Simulation summary

Formula, Symmetry, Functional, Remark, Result
Rh3PtGa2, P2/m, r2SCAN meta-GGA, -, width of the hyperbolic frequency range 0.00 eV; absorptive part ε2 of the interband dielectric function averaged from 800 to 2500 nm 46
LaTiF6, Immm, r²SCAN+U, -, Ti magnetic moment 0.73 μ_B
CsLuP2Se7, C2, r²SCAN+rVV10, -, electron effective mass m* along a direction tilted 9° from the reciprocal axis a* 0.29 m_e; effective mass of electrons along the crystallographic b axis 0.48 m_e; me* (9° from [001]) 3.0 m_e
Hf2W4Al3C3, C2/c, r2SCAN meta-GGA, -, mean Bader charge on hafnium atoms 1.60 e; mean Bader charge on tungsten atoms -0.21 e; mean Bader charge on aluminum atoms 0.95 e; mean Bader charge on carbon atoms -1.74 e
KAu4Sn2, I-4c2, r2SCAN meta-GGA, -, Sn 5p orbital occupancy per atom 3.0; mean energy of the filled tin 5p states measured from the Fermi level -3.41 eV
Ba4Bi3ZnO12, Im-3m, r2SCAN meta-GGA, "metallic, and in good metals electrons carry most of the heat", "bulk modulus divided by modulus of rigidity 1.75; longitudinal sound velocity vL 5.26 km/s; vt 3.00 km/s; Debye sound velocity vD 3.33 km/s; T_Debye 399 K; κL,min 1.0 W/m·K"
Ba2SnGe3, Fmmm, r2SCAN meta-GGA, -, Vzz at the Sn nucleus -18.3 ×10²¹ V/m²; tin electric field gradient (EFG) asymmetry parameter 0.43
MgCuSi2P4, I-4, r2SCAN meta-GGA, -, ΔHf -0.30 eV atom⁻¹
half-Heusler YNiBi, -, r²SCAN + spin-orbit coupling, -, spin-orbit split-off energy 0.47 eV; valence-band spin splitting Δv 0.00 meV; conduction-electron spin splitting 27 meV; SOC-induced spin-splitting parameter α (conduction band) 0.47 eV Å
Ca3MgO, Pm-3m, r2SCAN meta-GGA, -, CIELAB lightness L* 68; color coordinate a* 5; b* (CIELAB color) -10; chroma C* 11
tantalum diarsenide (TaAs2), C2/m, r2SCAN meta-GGA, -, Ta 5d orbital occupancy per atom 4.0; mean energy of the filled tantalum 5d states measured from the Fermi level -2.91 eV; As 4s orbital occupancy per atom 1.6; mean energy of the filled arsenic 4s states measured from the Fermi level -11.22 eV; As 4p orbital occupancy per atom 3.5; mean energy of the filled arsenic 4p states measured from the Fermi level -3.55 eV
Sr3Ag4Au4, Immm, r2SCAN meta-GGA, -, interband ε2 at 3 eV 5.6; interband ε2 at 5 eV 4.3
C15H14N2OS, P-1, r²SCAN+rVV10, -, C 2p orbital occupancy per atom 2.8; band center ε_2p − E_VBM of occupied C states -4.84 eV; H 1s orbital occupancy per atom 0.7; band center ε_1s − E_VBM of occupied H states -5.76 eV; O 2p orbital occupancy per atom 4.6; band center ε_2p − E_VBM of occupied O states -3.33 eV
Hf3Ir2Zn3, P-62m, r2SCAN meta-GGA, -, ΔHf -0.58 eV atom⁻¹
Ca2MnIr3Ga4, P-4m2, r2SCAN meta-GGA, -, ΔHf -0.59 eV atom⁻¹
CePd2Si, Pnma, r2SCAN meta-GGA, -, Vzz at the Pd nucleus 8.86 ×10²¹ V/m²; palladium electric field gradient (EFG) asymmetry parameter 0.94; magnitude of CQ(Pd) 141 MHz; highest NQR transition frequency for Pd 37.7 MHz; Vzz at the Si nucleus -1.84 ×10²¹ V/m²; silicon electric field gradient (EFG) asymmetry parameter 0.96